Simulation summary

InxGa1−xAs (x = 0.375)/In0.1875Al0.5Ga0.3125As heterojunction on In0.125Al0.875As(001) by HSE06+SOC => band offset CBM(In0.1875Al0.5Ga0.3125As) − CBM(In0.375Ga0.625As) 0.588 eV, band offset VBM(In0.375Ga0.625As) − VBM(In0.1875Al0.5Ga0.3125As) 0.354 eV, calculated bandgap of In0.375Ga0.625As 0.788 eV, calculated bandgap of In0.1875Al0.5Ga0.3125As 1.73 eV
InAs/In0.25Al0.75As0.625Sb0.375 heterojunction on AlSb(001) by HSE06+SOC => band offset CBM(In0.25Al0.75As0.625Sb0.375) − CBM(InAs) 1.03 eV, band offset VBM(InAs) − VBM(In0.25Al0.75As0.625Sb0.375) -0.0822 eV, calculated bandgap of InAs 0.175 eV, calculated bandgap of In0.25Al0.75As0.625Sb0.375 1.12 eV
In0.625Al0.25Ga0.125As/In0.625Al0.375As on InP(001) by HSE06+SOC => band offset CBM(In0.625Al0.375As) − CBM(In0.625Al0.25Ga0.125As) 0.161 eV, band offset VBM(In0.625Al0.25Ga0.125As) − VBM(In0.625Al0.375As) 0.0639 eV, calculated bandgap of In0.625Al0.25Ga0.125As 0.924 eV, calculated bandgap of In0.625Al0.375As 1.15 eV
InxGa1−xAs (x = 0.4375)/In0.5Al0.5As0.6875Sb0.3125 heterojunction on In0.375Al0.625As(001) by HSE06+SOC => band offset CBM(In0.5Al0.5As0.6875Sb0.3125) − CBM(In0.4375Ga0.5625As) 0.582 eV, band offset VBM(In0.4375Ga0.5625As) − VBM(In0.5Al0.5As0.6875Sb0.3125) -0.284 eV, calculated bandgap of In0.4375Ga0.5625As 0.719 eV, calculated bandgap of In0.5Al0.5As0.6875Sb0.3125 1.02 eV
GaSb/InxGa1−xSb (x = 0.3125) heterojunction on In0.3125Ga0.6875Sb(001) by HSE06+SOC => band offset CBM(In0.3125Ga0.6875Sb) − CBM(GaSb) -0.0829 eV, band offset VBM(GaSb) − VBM(In0.3125Ga0.6875Sb) 0.0687 eV, calculated bandgap of GaSb 0.296 eV, calculated bandgap of In0.3125Ga0.6875Sb 0.282 eV
In0.4375Ga0.5625As0.6875P0.3125/InxAl1−xP (x = 0.5) heterojunction on GaAs(001) by HSE06+SOC => band offset CBM(In0.5Al0.5P) − CBM(In0.4375Ga0.5625As0.6875P0.3125) 0.313 eV, band offset VBM(In0.4375Ga0.5625As0.6875P0.3125) − VBM(In0.5Al0.5P) 0.749 eV, calculated bandgap of In0.4375Ga0.5625As0.6875P0.3125 1.14 eV, calculated bandgap of In0.5Al0.5P 2.20 eV
KNbO3/Ba0.5Pb0.5ZrO3 on Sr0.5Pb0.5Hf0.5Sn0.5O3(001) by a dielectric-dependent hybrid+SOC (remark: this method failed a lab check: barrier for electrons) => band offset CBM(Ba0.5Pb0.5ZrO3) − CBM(KNbO3) 1.81 eV
In0.0625Ga0.9375As0.5625Sb0.4375/AlAs0.5625Sb0.4375 on InP(001) by HSE06+SOC => band offset CBM(AlAs0.5625Sb0.4375) − CBM(In0.0625Ga0.9375As0.5625Sb0.4375) 0.412 eV, band offset VBM(In0.0625Ga0.9375As0.5625Sb0.4375) − VBM(AlAs0.5625Sb0.4375) 0.492 eV, calculated bandgap of In0.0625Ga0.9375As0.5625Sb0.4375 0.648 eV, calculated bandgap of AlAs0.5625Sb0.4375 1.55 eV
InAs/GaAs1−xSbx (x = 0.4375) heterojunction on InP(001) by HSE06+SOC => band offset CBM(GaAs0.5625Sb0.4375) − CBM(InAs) 0.577 eV, band offset VBM(InAs) − VBM(GaAs0.5625Sb0.4375) -0.206 eV, calculated bandgap of InAs 0.319 eV, calculated bandgap of GaAs0.5625Sb0.4375 0.690 eV
InxGa1−xAs (x = 0.125)/GaAs1−xSbx (x = 0.4375) heterojunction on GaAs(001) by HSE06+SOC => band offset CBM(GaAs0.5625Sb0.4375) − CBM(In0.125Ga0.875As) 0.299 eV, band offset VBM(In0.125Ga0.875As) − VBM(GaAs0.5625Sb0.4375) -0.522 eV, calculated bandgap of In0.125Ga0.875As 1.09 eV, calculated bandgap of GaAs0.5625Sb0.4375 0.866 eV
SrHfO3/PbZr0.5Ti0.5O3 on SrZr0.5Hf0.5O3(001) by a dielectric-dependent hybrid+SOC (remark: this method failed a lab check: barrier for electrons) => band offset CBM(PbZr0.5Ti0.5O3) − CBM(SrHfO3) -2.00 eV
AgTaO3/CaSnO3 heterojunction on SrZr0.25Ti0.75O3(001) by a dielectric-dependent hybrid+SOC (remark: this method failed a lab check: barrier for electrons) => band offset CBM(CaSnO3) − CBM(AgTaO3) 0.363 eV
In0.625Al0.0625Ga0.3125As/In0.4375Al0.4375Ga0.125As on InP(001) by HSE06+SOC => band offset CBM(In0.4375Al0.4375Ga0.125As) − CBM(In0.625Al0.0625Ga0.3125As) 0.458 eV, band offset VBM(In0.625Al0.0625Ga0.3125As) − VBM(In0.4375Al0.4375Ga0.125As) 0.205 eV, calculated bandgap of In0.625Al0.0625Ga0.3125As 0.630 eV, calculated bandgap of In0.4375Al0.4375Ga0.125As 1.29 eV
Si1−xGex (x = 0.90625)/Si1−xGex (x = 0.78125) heterojunction on Si0.5Ge0.5(001) by HSE06+SOC => band offset CBM(Si0.21875Ge0.78125) − CBM(Si0.09375Ge0.90625) -0.0557 eV, band offset VBM(Si0.09375Ge0.90625) − VBM(Si0.21875Ge0.78125) 0.132 eV, calculated bandgap of Si0.09375Ge0.90625 0.756 eV, calculated bandgap of Si0.21875Ge0.78125 0.832 eV
InxGa1−xAs (x = 0.875)/Al0.625Ga0.375As0.25Sb0.75 heterojunction on In0.375Al0.625As(001) by HSE06+SOC => band offset CBM(Al0.625Ga0.375As0.25Sb0.75) − CBM(In0.875Ga0.125As) 1.04 eV, band offset VBM(In0.875Ga0.125As) − VBM(Al0.625Ga0.375As0.25Sb0.75) -0.319 eV, calculated bandgap of In0.875Ga0.125As 0.376 eV, calculated bandgap of Al0.625Ga0.375As0.25Sb0.75 1.09 eV
In0.6875Ga0.3125As0.8125P0.1875/AlAs heterojunction on In0.3125Al0.6875As0.9375P0.0625(001) by HSE06+SOC => band offset CBM(AlAs) − CBM(In0.6875Ga0.3125As0.8125P0.1875) 0.608 eV, band offset VBM(In0.6875Ga0.3125As0.8125P0.1875) − VBM(AlAs) 0.508 eV, calculated bandgap of In0.6875Ga0.3125As0.8125P0.1875 0.687 eV, calculated bandgap of AlAs 1.80 eV